Computed values

Crystal	Symmetry	Method	Formation energy [eV per atom]	observed
hexagonal zirconium tantalum silicide (Zr$_2$Ta$_3$Si)	P6$_3$/mmc, No. 194	r2SCAN	-0.2	-
TlInTeO6	P321	r2SCAN	-1.2	-
trigonal aluminum tantalum oxide (Al$_{13}$Ta$_3$O$_{21}$)	P-3, No. 147	r2SCAN	-3.0	-
triclinic hafnium zirconium oxide (HfZrO$_4$)	P-1, No. 2	r2SCAN	-3.8	-
rhombohedral lanthanum thorium oxide (La$_2$Th$_2$O$_7$)	R-3m, No. 166	r2SCAN	-4.0	-
orthorhombic vanadium boride (V$_3$B)	Cmcm, No. 63	r2SCAN	-0.5	-
La3Ti4O12	Pmm2	r2SCAN	-3.6	-
TaW2B6	R-3m	r2SCAN	-0.4	-
WMoB	Fmmm	r2SCAN	-0.3	-
orthorhombic GeMgN$_2$	-	r2SCAN+rVV10	-0.8	-
MAX-phase GaNTi$_2$	-	r2SCAN	-1.3	-
SrLa4AcGa5HfO18	P3	r2SCAN	-3.1	-
hexagonal hafnium aluminum carbide (Hf$_4$AlC$_3$)	P6$_3$/mmc, No. 194	r2SCAN	-0.9	-
Sr4PbTi3O12	Cm	r2SCAN	-3.0	-
tetragonal cesium potassium tin germanide (CsK$_3$SnGe$_8$)	I4mm, No. 107	r2SCANh	-0.1	-
Hf5Ti4	P63/mcm	r2SCAN	0.0	-
hexagonal Hf-Ni-Al compound HfNiAl	P-62m, No. 189	r2SCAN	-0.7	-
Y2O3	R-3c	r2SCAN	-3.8	Y2O3 (Ia-3): formation enthalpy = -440 kcal/mol, or -3.82 eV/atom (298 K)
L12 AlZr$_3$	-	r2SCAN	-0.3	-
hexagonal scandium indium oxide (Sc$_3$InO)	P6$_3$/mmc, No. 194	r2SCAN	-1.6	-
orthorhombic O$_5$SiZn$_2$	Imm2, No. 44	r2SCAN	-1.9	-
trigonal tantalum vanadium carbide (TaVC)	P3m1, No. 156	r2SCAN	-0.6	-
triclinic yttrium bismuth hafnium oxide (YBiHf$_2$O$_8$)	P1, No. 1	r2SCAN	-3.0	-
KPaN2	R-3m	r2SCAN	-1.4	-